[r2SCAN's bands fitted to HSE06's (with spin-orbit coupling)] orthorhombic silver cadmium indium sulfide (AgCd2InS4) (Pmn21), temperature: 600, bands: hse06, carriers: holes, doping: 19: band-gap energy of the bands employed, from HSE06 with spin-orbit coupling (SOC) = 1.89 eV
[r2SCAN's bands fitted to HSE06's (with spin-orbit coupling)] monoclinic Cu2ZnGeTeS3 (Cm): band-gap energy of the bands employed, from HSE06 with spin-orbit coupling (SOC) = 1.20 eV
[r2SCAN's bands fitted to HSE06's (with spin-orbit coupling)] monoclinic AgBi2Se3Cl (P21/m): band-gap energy of the bands employed, from HSE06 with spin-orbit coupling (SOC) = 0.81 eV
[r2SCAN's bands fitted to HSE06's (with spin-orbit coupling)] rhombohedral Al2CO (aluminium monoxycarbide) (R-3m): band-gap energy of the bands employed, from HSE06 with spin-orbit coupling (SOC) = 1.76 eV
[r2SCAN's bands fitted to HSE06's (with spin-orbit coupling)] SrZrSe3 (Pnma): band-gap energy of the bands employed, from HSE06 with spin-orbit coupling (SOC) = 0.56 eV
[r2SCAN's bands fitted to HSE06's (with spin-orbit coupling)] Y3CuSnSe7 (P63): band-gap energy of the bands employed, from HSE06 with spin-orbit coupling (SOC) = 1.87 eV
[r2SCAN's bands fitted to HSE06's (with spin-orbit coupling)] Al2MoO6 (P42/mnm): band-gap energy of the bands employed, from HSE06 with spin-orbit coupling (SOC) = 2.19 eV
[r2SCAN's bands fitted to HSE06's (with spin-orbit coupling)] orthorhombic ZnAlAsSe (Pmn21), temperature: 900, bands: hse06, carriers: holes, doping: 19: band-gap energy of the bands employed, from HSE06 with spin-orbit coupling (SOC) = 2.38 eV